Simulation summary

Crystal	System	Functional	Remark	Result
clean, distorted cubic TaN(100) surface	Cl atom (bonded to Ta of the surface) of reacted SiH2Cl2 (split into ClH2Si (on Ta) and Cl (on Ta)), areal coverage of 0.65 per square nanometer	PBEsol ΔSCF on r²SCAN+rVV10 geometries	its lab check passed, but had no case like this; the thin slab distorts; the surface is metastable, as it has a lower form; the slab is probably too thin, so it may be 0.4 eV off; other products may be lower	Cl 2p3/2 core-level binding energy (CLBE, Fermi-level reference, aligned to one measured peak) 198.42 eV
α-cristobalite SiO₂(101) with 4.9 Q³ silanols/nm²	Cl atom (in Cl3HHfLaO2; bonded to Hf; one of 2 alike) of the adsorbed product of the step La-O-H* + HfCl4 → La-O-HfCl3* + HCl (earlier: LaCp3 binds at O-H and loses Cp as CpH, then H2O replaces the grafted group's Cp with OH, releasing CpH (twice)), areal coverage of 0.61 per square nanometer	PBEsol ΔSCF on r²SCAN+rVV10 geometries	its lab check passed, but had no case like this; the product may have lower forms	Cl 2p3/2 BE (vs. E_vac of the adsorbate-free surface, one-point calibration to experiment) 204.54 eV